First-principles data

| formula | symmetry | system | functional | remark | result |
|---|---|---|---|---|---|
| Si(001)-2×1 with all other surface sites capped by H | - | band of the rock of SiH2 bonded to C and Cl (mixed with the antisymmetric Si-C stretch of C bonded to four Si; skeletal bend at Si bonded to C, Cl and two Si; one mode per cell) at the reacting site after the step SiH2Cl2(g) → SiH2Cl* + Cl* (at the two atoms of one dimer (bare Si and bare C)), 2.4 nm² cell | rev-vdW-DF2 | the product may have lower forms | harmonic frequency 617 cm⁻¹ |
| reduced-density amorphous InGaZnO4 (ρ = 4.75 g cm⁻³) | - | O atom (bonded to 1 In and 3 Zn; 3.28 Å from the defect) at interstitial H (charge +1; as a hydroxyl; nearest metals In at 2.6 Å, In at 2.6 Å, Ga at 2.8 Å, Zn at 3.4 Å and In at 3.5 Å) | DFT-r2SCAN | not checked against measurements; a learned potential made the glass; without the cell's charged background, about 0.2 eV higher per unit of positive charge; with the core hole its sign may differ | O 1s XPS binding energy shift (initial-state approximation) referenced to the mean of all O sites in the defect-free film -0.11 eV; defect-induced initial-state shift in the O 1s binding energy of the same atom -0.01 eV |
| amorphous Al2O3 with 7.2 OH/nm² | - | reaction O-H* + Hf(MeCp)2Me2 → O-Hf(MeCp)2Me* + CH4 (Hf(MeCp)2Me2 = dimethylbis(methylcyclopentadienyl)hafnium), 2.22 nm² cell | rev-vdW-DF2//r2SCAN+rVV10 | r2SCAN+rVV10 missed its lab check on barriers; includes a surface proton's move; one patch of a glass that a learned potential made; the slab has a lower form | reaction barrier from the adsorbed state 0.31 eV |
| cubic RhAl | Pm-3m | freestanding 3.01 nm (111) film, 35 atomic layers, both faces Al-terminated, 300 K, current along [10-1] | PBEsol on rescaled r2SCAN geometries | not checked against measurements | ballistic conductance per unit width 14.5 G₀/nm; G_ballistic/A 0.374 ×10¹⁵ S/m²; (G_bal/A)/(G_bal/A)_bulk 0.886; conductivity ratio σ/σ_bulk assuming equal, constant relaxation times 0.673 |
| gas-phase reaction Si(CH3)3(OCH3) + cyclo[CH2SiH2CH2SiH2] → Si(CH3)3(CH2SiH2CH2SiH2OCH3) | - | second reactant: a molecular model of a carbosilane ring of two Si; surface modeled: a low-k organosilicate | transition-state theory with Eckart tunneling on r2SCAN-D4//ωB97X-D3(BJ) | not checked against measurements | log₁₀[k∞(100 °C)/(cm³ molec⁻¹ s⁻¹)] -39.5; log₁₀[k∞(200 °C)/(cm³ molec⁻¹ s⁻¹)] -34.6; log₁₀[k∞(300 °C)/(cm³ molec⁻¹ s⁻¹)] -31.4; log₁₀[k∞(400 °C)/(cm³ molec⁻¹ s⁻¹)] -29.1 |
| the gas-phase dissociative electron attachment e⁻ + AuMe(CNMe) → AuMe⁻ + CNMe | - | CNMe: methyl isocyanide | B2GP-PLYP-D3(BJ)//ωB97X-D3(BJ) | not checked against measurements | thermochemical reaction threshold ΔE(0 K) 1.34 eV |
| gas-phase reaction Mo(iPr-amd)3 + NH3 → Mo(NH2)(iPr-amd)2 + HiPr-amd | - | iPr-amd: N,N'-diisopropylacetamidinato | ωB97M(2)//PBE0-D3(BJ) | not checked against measurements; the saddle lies below the separated products; the barrier from the reactants' complex may be much higher | one-step barrier height in enthalpy at 298 K with respect to the free reactants 21.0 kJ/mol |
| isolated H⁰–Cl⁰ atom pair | - | lowest electronic state found, classical scattering by the repulsive part of the potential, by centre-of-mass energy | scalar-relativistic LDA | not checked against measurements | diffusion cross section at 100 eV 0.727 Å²; diffusion cross section at 300 eV 0.297 Å²; diffusion cross section at 1000 eV 0.0833 Å²; diffusion cross section at 3000 eV 0.0216 Å² |
| Ti-substituted ZrO2 (monoclinic, P21/c) with a Ti cation fraction of 12.5% | - | clamped to the polar phase's (001) plane at 0% biaxial strain, in its own lowest orientation, one quasi-random Zr28Ti4O64 cell | DFT (LDA) | not checked against measurements | theoretical band gap (counting any defect levels) 3.07 eV |
| Si–Si bond rupture in aqueous medium with OH⁻ as the etching species (silicon represented by the cluster Si(OH)2F–SiH3) | - | 3 further explicit waters, etchant at 1 mol/L, associative path | ωB97M-V/SMD//B3LYP-D4 | this method missed its lab check | Gibbs free energy of the product complex relative to the separated reactants at 25 °C -136.5 kJ/mol |
| β-Ga2O3 (C2/m) with Ta on 1.67% of the Ga sites (6.3×10²⁰ cm⁻³) | - | periodic array of neutral dopants, site beside 6 O, at the undoped r2SCAN lattice | DFT-r2SCAN | not checked against measurements | mean linear strain ε_lin if the fixed-cell constraint were released 0.277 %; lattice strain along a if the cell were freed 0.235 %; lattice strain along b if the cell were freed 0.387 %; lattice strain normal to a and b if the cell were freed 0.210 %; Δa/a per unit doping concentration 4.37 Å3; theoretical change in Eg due only to the lattice strain from the dopants -0.066 eV |
| monoclinic HfO2 | P2_1/c | substitutional Rh on the Hf site, net spin 3 μB at charge +2 and 2 μB at charge +1 | DFT-r2SCAN | the same atoms are lower as another defect; the spin is unsure; one charge would lose its carrier to a band; the host itself traps this carrier about as well; this method missed its lab check | (2+/+) CTL above the VBM -0.12 eV; (2+/+) CTL below the CBM 4.71 eV |